DFT results

According to DFT-r2SCAN, the point defect Ni_Hf in monoclinic hafnia (charge -2, 2 unpaired electrons) has a minimum principal value of the onsite force-constant tensor Φii of the nickel atom of 8.0 eV/Å², a Ni self-force constant in the principal direction of intermediate stiffness of 8.1 eV/Å² and an on-site force constant of Ni along the stiffest direction of 13.5 eV/Å².
According to DFT (LDA), polar orthorhombic (Pca21) ZrO2 with Gd on 12.5% of the cation sites and compensating vacancies on 3.12% of the O sites ((001) film at +2% biaxial strain, one quasi-random Zr28Gd4O62 cell, uniform polarization reversal with the polar and spacer layers swapping roles) (remark: not checked against measurements; a more distorted form of the stress-free polar phase is lower) has a ferroelectric switching energy barrier of 22.2 meV per formula unit, a ΔE(reversed − initial), same dopant site occupancy of 20.5 meV per formula unit and a c-axis spontaneous polarization, half the polarization change on switching of 39.9 μC/cm².